Calculated properties

formula & case & functional & remark & desorption energy of the etch product [eV] \\
\hline
α-AlF3(01-12) at its fivefold site & reaction Al(tfac)3* → Al vacancy + Al(tfac)3(g) (tfac = trifluoroacetylacetonate) at a top Al atom (originally bonded to 5 F), 1.92 nm² cell & r²SCAN+rVV10 & not checked against measurements; a state may be metastable; crowded by its periodic images & 3.63 \\
fluorinated (-111) surface of monoclinic ZrO$_2$ with 18.0 F atoms per nm² & reaction Zr* + 4 F* → Zr vacancy + ZrF4(g) at a top Zr atom (originally bonded to 6 F; already out on the surface, 6.4 Å from its lattice site), reconstructed surface, 1.33 nm² cell & HSE06-D3(BJ)//r²SCAN+rVV10 & not checked against measurements; the surface has many rebuilt forms, and lower ones may exist; the surface is metastable, as it has a lower form & 2.46 \\
amorphous-phase ZrF$_4$ & reaction Zr(CO)2* + 4 F* → Zr vacancy + ZrF4(CO)2(g) at a top Zr atom (originally bonded to 6 F), 1.39 nm² surface cell & RPBE//r²SCAN+rVV10 & not checked against measurements; one site of one small amorphous model & 0.89 \\
MnCl2(10-14) & reaction Mn(PF3)2* + 2 Cl* → Mn vacancy + MnCl2(PF3)2(g) at a top Mn atom (originally bonded to 5 Cl), 1.58 nm² cell & r²SCAN+rVV10 & not checked against measurements; a state may be metastable & 2.26 \\
LaCl$_3$ (10-10) & reaction La(OCH3)2* + Cl* → La vacancy + LaCl(OCH3)2(g) at a top La atom (originally bonded to 8 Cl), 1.96 nm² surface cell & ωB97M-V//r²SCAN+rVV10 & not checked against measurements & 5.49 \\
α-PdCl$_2$(110) & reaction PdI2* → Pd vacancy + PdI2(g) at a top Pd atom (originally bonded to 4 Cl), 1.55 nm² surface cell & RPBE//r²SCAN+rVV10 & not checked against measurements; another spin state is close in energy & 2.33 \\
PbF$_2$(111) in the β phase & reaction Pb(PMe3)2* + 2 F* → Pb vacancy + PbF2(PMe3)2(g) at a top Pb atom (originally bonded to 7 F), 1.35 nm² surface cell & rev-vdW-DF2//r²SCAN+rVV10 & not checked against measurements; a state may be metastable; crowded by its periodic images; the vacancy's form may be peculiar to r2SCAN+rVV10 & 1.65 \\
GaF3(01-12) with one added GaF3 unit & reaction Ga(NMe2)2* + F* → GaF(NMe2)2(g) at the added Ga atom (originally bonded to 6 F), 2.01 nm² cell & RPBE//r²SCAN+rVV10 & not checked against measurements; a state may be metastable & 1.34 \\